First-principles data

| compound | space group | case | theory | remark | result |
|---|---|---|---|---|---|
| IrPt | P4/nmm | - | HISS+SOC | - | density of states within about 0.2 eV of the Fermi energy 0.682 states/eV per atom; mean Fermi speed 6.147 10⁵ m/s |
| SnCoY | Pnma | (100) surface, 7.2 Å thin film | r2SCAN+rVV10 | - | density of states within about 0.2 eV of the Fermi energy 0.534 states/eV per atom |
| LaPdCuGa | R3m | (11-20) surface, 4.3 Å film | DFT (r2SCAN) | - | density of states within about 0.2 eV of the Fermi energy 0.882 states/eV per atom |
| Co2MoTi3 | P4/mmm | (101) surface, 11.4 Å thin film | r2SCAN+rVV10 | - | density of states within about 0.2 eV of the Fermi energy 0.980 states/eV per atom |
| NdNaO2 | I4_1/amd | (001) surface, 5.3 Å thin film | PBEsol+SOC | - | density of states within about 0.2 eV of the Fermi energy 2.274 states/eV per atom; maximum site-projected spin moment 2.811 Bohr magnetons; magnitude of the largest atomic orbital magnetic moment 2.744 Bohr magnetons |
| Al3Zn4 | P6_3/m | (0001) surface, 9.2 Å thin film | hybrid DFT (HSE06) | - | density of states within about 0.2 eV of the Fermi energy 0.299 states/eV per atom |
| V5Ge | Cmmm | - | BLYP | - | density of states within about 0.2 eV of the Fermi energy 0.953 states/eV per atom |
| PtIrMg4Si2 | P-6m2 | (11-20) surface, 6.3 Å thin film | DFT (r2SCAN) | - | density of states within about 0.2 eV of the Fermi energy 0.405 states/eV per atom |
| ordered MgIn0.8Al0.2 | P4/mmm | (110) surface, 4.5 Å thin film | DFT-PBEsol | doubtful | density of states within about 0.2 eV of the Fermi energy 0.554 states/eV per atom |
| AgPt3 | R-3m | - | HISS | - | density of states within about 0.2 eV of the Fermi energy 0.671 states/eV per atom; mean Fermi speed 6.393 10⁵ m/s |
| AlNi2Nb | P4/mmm | (110) surface, 9.8 Å thin film | hybrid DFT (HSE06) | - | density of states within about 0.2 eV of the Fermi energy 0.470 states/eV per atom |
| RhRuMgSi | F-43m | (110) surface, 6.3 Å thin film | r2SCAN+SOC | doubtful | density of states within about 0.2 eV of the Fermi energy 0.575 states/eV per atom |
| ZnAgTe2 | I-42d | - | hybrid DFT (HSE06) | - | density of states within about 0.2 eV of the Fermi energy 0.573 states/eV per atom |
| Sn3Y5 | I4/mcm | (101) surface, 8.1 Å thin film | DFT (r2SCAN) | - | density of states within about 0.2 eV of the Fermi energy 0.961 states/eV per atom |
| RuWTi2 | P4/mmm | (110) surface, 10.9 Å thin film | DFT-PBEsol | - | density of states within about 0.2 eV of the Fermi energy 1.105 states/eV per atom |
| BaZn2Al | R3m | (11-20) surface, 4.3 Å film | DFT-PBEsol | doubtful | density of states within about 0.2 eV of the Fermi energy 0.876 states/eV per atom |